First-principles data

* amorphous InGaZnO4 slab bearing 6.9 OH per square nanometer of surface, band of the Zr-Cl stretch of Cl bonded to Zr (one mode per cell) at the reacting site after the step O-ZrCl3* + H2O → O-ZrCl2(OH)* + HCl (earlier: ZrCl4 binds at O-H and loses Cl as HCl), A_cell = 1.2 nm²: DFT-PBEsol (remark: not checked against measurements; one small patch, and a learned potential made the glass; other bonds also changed, which the equation doesn't show; the product may have lower forms) per-cell infrared absorption intensity for light polarized normal to the surface 17 km/mol
* Mo(110) with no preadsorbed species, band of the antisymmetric deformation of CH3 bonded to Si (2 modes per cell) at the reacting site after the step SiMe3(NMe2) → SiMe3* + NMe2*, A_cell = 1.1 nm²: DFT-PBEsol (remark: not checked against measurements; the product may have lower forms) per-cell infrared absorption intensity for light polarized normal to the surface 0.4 km/mol
* low-cristobalite SiO2(101) (single-silanol coverage: 4.9 nm⁻²), band of the torsion of OH bonded to Hf (mixed with the antisymmetric Zr-Cl stretch of Cl bonded to Zr; one mode per cell) at the reacting site after the step Hf-O-H* + ZrCl4 → Hf-O-ZrCl3* + HCl (earlier: HfCl4 binds at O-H and loses Cl as HCl, then H2O replaces the grafted group's Cl with OH, releasing HCl (three times)), A_cell = 1.6 nm²: DFT-PBEsol (remark: not checked against measurements; the product may have lower forms; less sure, as it couples to atoms that were held; rough, from few k-points) in-plane infrared intensity Ix + Iy per cell 27 km/mol
* amorphous HfO2 slab bearing 6.7 OH per square nanometer of surface, band of the bend of OH bonded to two Hf (the 4th highest in wavenumber of 5 such; one mode per cell) at the reacting site before the step O-H* + MoO2Cl2 → O-MoO2Cl* + HCl, A_cell = 1.2 nm²: DFT-PBEsol (remark: not checked against measurements; one small patch, and a learned potential made the glass) per-cell infrared absorption intensity for light polarized normal to the surface 25 km/mol
* W(110) with no preadsorbed species, band of the C-H stretch of CH3 bonded to Si and W (mixed with the antisymmetric C-H stretch of CH3 bonded to N; the higher in wavenumber of 2 such; 2 modes per cell) at the reacting site after the step SiMe3(NMe2) → SiMe3* + NMe2*, A_cell = 1.1 nm²: rev-vdW-DF2 (remark: not checked against measurements; the product may have lower forms) per-cell infrared absorption intensity for light polarized normal to the surface 9.4 km/mol
* Si(110) covered with hydrogen except at the reacting site, band of the umbrella of CH3 bonded to Si (one mode per cell) at the reacting site after the step Ga(CH3)3(g) → Ga(CH3)2* + CH3* (at two bonded surface atoms (bare Si and bare Si)), A_cell = 1.3 nm²: DFT-PBEsol (remark: not checked against measurements; the product may have lower forms) per-cell infrared absorption intensity for light polarized normal to the surface 5.0 km/mol
* β-Si3N4(0001) with 6.0 NH2 and 6.0 NH per nm², band of the C-C stretch of CH3 bonded to C (mixed with the skeletal bend at C bonded to three C and Hf; one mode per cell) at the reacting site after the step N-H* + Hf(MeCp)2Me(OMe) → N-Hf(MeCp)2(OMe)* + CH4, 1.5 nm² cell: DFT-PBEsol (remark: not checked against measurements; the product may have lower forms) per-cell infrared absorption intensity for light polarized normal to the surface 0.0 km/mol
* Ru(0001) with no preadsorbed species, band of the rock of CH3 bonded to two Ru (the lower in wavenumber of 2 such; one mode per cell) at the reacting site after the step AlMe3 → AlMe2* + Me*, A_cell = 1.0 nm²: r²SCAN+rVV10 (remark: not checked against measurements; the product may have lower forms) per-cell infrared absorption intensity for light polarized normal to the surface 0.6 km/mol
* otherwise H-covered Ge(110), band of the twist of BH2 bonded to two Ge (mixed with the wag of H bonded to B and Ge; one mode per cell) at the reacting site after the step B2H6(g) → BH3* + BH3(g) (at two bonded surface atoms (bare Ge and bare Ge)), 1.4 nm² cell: r²SCAN+rVV10 (remark: not checked against measurements; the product may have lower forms) per-cell infrared absorption intensity for light polarized normal to the surface 0.7 km/mol
* GaN(10-10) with NH2 and H coadsorbed one per site on all first-layer Ga and N atoms respectively, band of the N-H stretch of weakly hydrogen-bonded NH bonded to Ga and Si (one mode per cell) at the reacting site after the step N-H* + SiMe3(NMe2) → N-SiMe3* + HNMe2, A_cell = 1.0 nm²: r²SCAN+rVV10 (remark: not checked against measurements; the product may have lower forms) per-cell infrared absorption intensity for light polarized normal to the surface 1.2 km/mol
* (0001)-oriented α-Al2O3 with a hydroxylated surface (15.3 bridging OH sites/nm²), band of the bend of OH bonded to two Al (mixed with the rock of CH3 bonded to Al; the 4th highest in wavenumber of 4 such; one mode per cell) at the reacting site after the step O-SiMe3* + AlMe3 → O-AlMe2* + SiMe4 (earlier: SiMe3(NMe2) binds at O-H and loses NMe2 as HNMe2), A_cell = 1.4 nm²: r²SCAN+rVV10 (remark: not checked against measurements; the product may have lower forms; less sure, as it couples to atoms that were held) per-cell infrared absorption intensity for light polarized normal to the surface 0.2 km/mol